First-principles data

SevenNet-0 (machine-learned potential) predicts that O$_6$PSbSr (P312, trigonal) has an elastic tensor component C$_{44}$ of 41.02 GPa, a Poisson's ratio (Voigt–Reuss–Hill average) of 0.297, a longitudinal wave speed c$_L$ in a polycrystal of 6.039 km s⁻¹, a shear sound speed (polycrystalline) of 3.247 km s⁻¹ and a Debye temperature Θ$_D$ from the average sound velocity of 458.2 K.
PET-OMAD-S (machine-learned potential) gives BeCd$_3$S$_2$Te$_2$ (R3m, rhombohedral) an elastic tensor component C$_{44}$ of 14.71 GPa, a Poisson's ratio (Voigt–Reuss–Hill average) of 0.348, a longitudinal wave speed c$_L$ in a polycrystal of 3.792 km s⁻¹, a shear sound speed (polycrystalline) of 1.830 km s⁻¹ and a Debye temperature Θ$_D$ from the average sound velocity of 206.3 K.
PET-MAD-S 1.6 (machine-learned potential) gives chalcopyrite zinc silicon nitride an elastic tensor component C$_{44}$ of 176.7 GPa, a Poisson's ratio (Voigt–Reuss–Hill average) of 0.253, a longitudinal wave speed c$_L$ in a polycrystal of 8.622 km s⁻¹, a shear sound speed (polycrystalline) of 4.960 km s⁻¹ and a Debye temperature Θ$_D$ from the average sound velocity of 755.4 K.
PET-MAD-S 1.6 (machine-learned potential) predicts that CaLuS$_2$ (P4/mmm, tetragonal) has an elastic tensor component C$_{44}$ of 31.64 GPa, a Poisson's ratio (Voigt–Reuss–Hill average) of 0.266, a longitudinal wave speed c$_L$ in a polycrystal of 5.077 km s⁻¹, a shear sound speed (polycrystalline) of 2.867 km s⁻¹ and a Debye temperature Θ$_D$ from the average sound velocity of 344.3 K.
PET-OMat-S (machine-learned potential) predicts that AgP$_2$PdSr$_2$ (P$\bar{6}$m2, hexagonal) has an elastic tensor component C$_{44}$ of 26.92 GPa, a Poisson's ratio (Voigt–Reuss–Hill average) of 0.300, a longitudinal wave speed c$_L$ in a polycrystal of 4.311 km s⁻¹, a shear sound speed (polycrystalline) of 2.303 km s⁻¹ and a Debye temperature Θ$_D$ from the average sound velocity of 268.9 K.
PET-OMat-S (machine-learned potential) predicts that MgRu$_2$W (P4/mmm, tetragonal) has an elastic tensor component C$_{44}$ of 88.17 GPa, a Poisson's ratio (Voigt–Reuss–Hill average) of 0.258, a longitudinal wave speed c$_L$ in a polycrystal of 5.179 km s⁻¹, a shear sound speed (polycrystalline) of 2.960 km s⁻¹ and a Debye temperature Θ$_D$ from the average sound velocity of 395.3 K.
LDA predicts that PtIrSi (F-43m) has an elastic tensor component C$_{44}$ of 69.20 GPa, a Poisson's ratio (Voigt–Reuss–Hill average) of 0.335, a longitudinal wave speed c$_L$ in a polycrystal of 5.083 km s⁻¹, a shear sound speed (polycrystalline) of 2.533 km s⁻¹ and a Debye temperature Θ$_D$ from the average sound velocity of 345.5 K.
PET-OMat-S (machine-learned potential) gives BaCu$_2$Ni (R3m, rhombohedral) an elastic tensor component C$_{44}$ of 10.02 GPa and a Poisson's ratio (Voigt–Reuss–Hill average) of 0.324.
PET-OMat-S (machine-learned potential) gives NiCd2Zn3O6 (R3) an elastic tensor component C$_{44}$ of 13.14 GPa, a Poisson's ratio (Voigt–Reuss–Hill average) of 0.398, a longitudinal wave speed c$_L$ in a polycrystal of 4.910 km s⁻¹, a shear sound speed (polycrystalline) of 2.018 km s⁻¹ and a Debye temperature Θ$_D$ from the average sound velocity of 284.1 K.
PET-OMAD-S (machine-learned potential) gives RuW$_4$ (I4/m, tetragonal) an elastic tensor component C$_{44}$ of 130.6 GPa, a Poisson's ratio (Voigt–Reuss–Hill average) of 0.342, a longitudinal wave speed c$_L$ in a polycrystal of 4.943 km s⁻¹, a shear sound speed (polycrystalline) of 2.422 km s⁻¹ and a Debye temperature Θ$_D$ from the average sound velocity of 326.1 K.
PET-MAD-S 1.6 (machine-learned potential) predicts that CuGeAsSe (R3m) has an elastic tensor component C$_{44}$ of 29.03 GPa, a Poisson's ratio (Voigt–Reuss–Hill average) of 0.298, a longitudinal wave speed c$_L$ in a polycrystal of 4.414 km s⁻¹, a shear sound speed (polycrystalline) of 2.367 km s⁻¹ and a Debye temperature Θ$_D$ from the average sound velocity of 281.3 K.
PBEsol gives TiFeIrIn (F-43m) an elastic tensor component C$_{44}$ of 105.5 GPa, a Poisson's ratio (Voigt–Reuss–Hill average) of 0.311, a longitudinal wave speed c$_L$ in a polycrystal of 5.336 km s⁻¹, a shear sound speed (polycrystalline) of 2.792 km s⁻¹ and a Debye temperature Θ$_D$ from the average sound velocity of 381.4 K.
MACE-MPA-0 (machine-learned potential) gives MgO$_4$Sc$_2$ (R3m, rhombohedral) an elastic tensor component C$_{44}$ of 60.50 GPa, a Poisson's ratio (Voigt–Reuss–Hill average) of 0.323, a longitudinal wave speed c$_L$ in a polycrystal of 7.742 km s⁻¹, a shear sound speed (polycrystalline) of 3.959 km s⁻¹ and a Debye temperature Θ$_D$ from the average sound velocity of 569.6 K.
PET-MAD-S 1.6 (machine-learned potential) predicts that Nb$_2$Si$_2$W (P4/mbm, tetragonal) has an elastic tensor component C$_{44}$ of 116.2 GPa, a Poisson's ratio (Voigt–Reuss–Hill average) of 0.267, a longitudinal wave speed c$_L$ in a polycrystal of 6.034 km s⁻¹, a shear sound speed (polycrystalline) of 3.404 km s⁻¹ and a Debye temperature Θ$_D$ from the average sound velocity of 454.9 K.
PET-MAD-S 1.6 (machine-learned potential) predicts that AuCaSnZn$_2$ (I4mm, tetragonal) has an elastic tensor component C$_{44}$ of 25.23 GPa, a Poisson's ratio (Voigt–Reuss–Hill average) of 0.375, a longitudinal wave speed c$_L$ in a polycrystal of 3.343 km s⁻¹, a shear sound speed (polycrystalline) of 1.496 km s⁻¹ and a Debye temperature Θ$_D$ from the average sound velocity of 181.0 K.
MACE-MPA-0 (machine-learned potential) predicts that Ti2MnIr2CuGa2 (P-4m2) has an elastic tensor component C$_{44}$ of 100.1 GPa, a Poisson's ratio (Voigt–Reuss–Hill average) of 0.339, a longitudinal wave speed c$_L$ in a polycrystal of 4.806 km s⁻¹, a shear sound speed (polycrystalline) of 2.371 km s⁻¹ and a Debye temperature Θ$_D$ from the average sound velocity of 328.2 K.
PET-MAD-S 1.6 (machine-learned potential) gives AlCuS$_4$Zn$_2$ (I$\bar{4}$2m, tetragonal) an elastic tensor component C$_{44}$ of 46.15 GPa, a Poisson's ratio (Voigt–Reuss–Hill average) of 0.313, a longitudinal wave speed c$_L$ in a polycrystal of 5.610 km s⁻¹, a shear sound speed (polycrystalline) of 2.928 km s⁻¹ and a Debye temperature Θ$_D$ from the average sound velocity of 365.6 K.
SevenNet-l3i5 (machine-learned potential) predicts that Al$_2$CaTe$_4$ (P4/nbm, tetragonal) has an elastic tensor component C$_{44}$ of 15.50 GPa, a Poisson's ratio (Voigt–Reuss–Hill average) of 0.300, a longitudinal wave speed c$_L$ in a polycrystal of 3.092 km s⁻¹, a shear sound speed (polycrystalline) of 1.653 km s⁻¹ and a Debye temperature Θ$_D$ from the average sound velocity of 172.8 K.
PET-OMAD-S (machine-learned potential) predicts that ZrTa2AlC2 (P63/mmc) has an elastic tensor component C$_{44}$ of 147.9 GPa, a Poisson's ratio (Voigt–Reuss–Hill average) of 0.229, a longitudinal wave speed c$_L$ in a polycrystal of 5.845 km s⁻¹, a shear sound speed (polycrystalline) of 3.467 km s⁻¹ and a Debye temperature Θ$_D$ from the average sound velocity of 477.2 K.
MACE-MPA-0 (machine-learned potential) gives BaLi$_2$O$_4$Zr (I$\bar{4}$2m, tetragonal) an elastic tensor component C$_{44}$ of 20.24 GPa, a Poisson's ratio (Voigt–Reuss–Hill average) of 0.312, a longitudinal wave speed c$_L$ in a polycrystal of 4.835 km s⁻¹, a shear sound speed (polycrystalline) of 2.529 km s⁻¹ and a Debye temperature Θ$_D$ from the average sound velocity of 344.1 K.
MACE-MPA-0 (machine-learned potential) gives Be$_2$HgO$_6$Zn$_3$ (P3m1, trigonal) an elastic tensor component C$_{44}$ of 19.46 GPa, a Poisson's ratio (Voigt–Reuss–Hill average) of 0.420, a longitudinal wave speed c$_L$ in a polycrystal of 4.992 km s⁻¹, a shear sound speed (polycrystalline) of 1.854 km s⁻¹ and a Debye temperature Θ$_D$ from the average sound velocity of 279.3 K.
SevenNet-l3i5 (machine-learned potential) predicts that MoPd4 (I4/m) has an elastic tensor component C$_{44}$ of 73.02 GPa, a Poisson's ratio (Voigt–Reuss–Hill average) of 0.376, a longitudinal wave speed c$_L$ in a polycrystal of 4.566 km s⁻¹, a shear sound speed (polycrystalline) of 2.033 km s⁻¹ and a Debye temperature Θ$_D$ from the average sound velocity of 275.9 K.
MACE-MPA-0 (machine-learned potential) gives Ta3Pt4 (I4/mmm) an elastic tensor component C$_{44}$ of 107.1 GPa and a Poisson's ratio (Voigt–Reuss–Hill average) of 0.361.
PET-OMAD-S (machine-learned potential) predicts that LiPt$_2$Ru (P4/mmm, tetragonal) has an elastic tensor component C$_{44}$ of 74.98 GPa, a Poisson's ratio (Voigt–Reuss–Hill average) of 0.217, a longitudinal wave speed c$_L$ in a polycrystal of 4.086 km s⁻¹, a shear sound speed (polycrystalline) of 2.455 km s⁻¹ and a Debye temperature Θ$_D$ from the average sound velocity of 335.3 K.